Within DFT (PBEsol), Y6MoO12 in R-3 (remark: doubtful) is found to have a hole effective mass (harmonic mean over directions) of 2.097 m₀.

Within r²SCAN+D3(BJ), MgRbH₂F in P4/mmm, no. 123 is found to have a hole effective mass (harmonic mean over directions) of 0.678 m₀.

Within HSEsol, CaBe₅As₄ (calcium beryllium arsenide) in P3̄m1, no. 164 is found to have a calculated lowest direct bandgap of 2.001 eV.

LaGaSe2 in P21 (+2% biaxial strain in the (001) plane) was studied in optB88-vdW, where its calculated lowest direct bandgap equals 0.907 eV.

MgCdZnS₃ (magnesium cadmium zinc sulfide) in P1, no. 1 (in the MgCdZnSe₃ lattice) was studied in DD-r²SCANH, where its calculated band gap equals 3.41 eV.

Zn2ZrO4 in Pbam was studied in SevenNet-l3i5 (machine-learned potential), where its ΔE_f equals -2.16 eV/atom.

Within HSE06 hybrid DFT, ε1-Cu₃Ge in Pmmn, no. 59 (-0.75% biaxial strain parallel to (001)) is found to have a density of states within about 0.2 eV of the Fermi energy of 0.212 states/eV per atom, a strain-induced change in total energy of 0.802 meV atom⁻¹ and an average in-plane stress (tensile positive) of -1.436 GPa.

Cd₂Na₂F₄BrCl in I4mm, no. 107 was studied in r2SCAN meta-GGA, where its volume per atom equals 19.9 Å^3/atom.

Within PET-OMAD-S (machine-learned potential), Y₂PtCu intermetallic in Amm2, no. 38 (remark: without LO-TO splitting) is found to have a highest phonon wavenumber at q = 0 (without LO–TO splitting) of 181 1/cm.

Within DFT-LDA, HgZnS₂ (mercury zinc sulfide) in Pmn2₁, no. 31 (remark: doubtful) is found to have a hole effective mass (harmonic mean over directions) of 0.186 m₀.

Ga2AlNP2 in Imm2 was studied in r2SCAN meta-GGA, where its calculated band gap equals 0.74 eV.

Within r2SCAN meta-GGA, InGaBi₂ intermetallic in P4̄m2, no. 115 is found to have a density of states within about 0.2 eV of the Fermi energy of 0.070 states/eV per atom.